Computed values

In experiments on SrTiO3 (Pm-3m) at ambient pressure, the electronic permittivity is 6.1 (from refractive index squared). In experiments on SrTiO3 (cubic, Pm-3m) at ambient pressure, the refractive index is 2.41 (298 K). In experiments on SrTiO3 (phase not stated) at ambient pressure, the size of the birefringence is 0.001 (single crystal, 99% 18O-substituted, ferroelectric, approximate low-temperature maximum, zero field, rotating analyzer). SrTiO3 (strontium titanium oxide) in No. 99 (at p = 6 GPa) was studied in DFT-PBEsol, where its lowest q = 0 optical phonon frequency ν_opt (minus sign if imaginary) equals 87.25 1/cm, its average high-frequency dielectric constant equals 6.307, its long-wavelength refractive index n∞ averaged over polarisation directions equals 2.511 and its birefringence Δn (ne − no) equals 0.000.